Formula, Symmetry, Method, Bulk modulus [GPa]
half-Heusler TiIrSb, F-43m, AM05, 174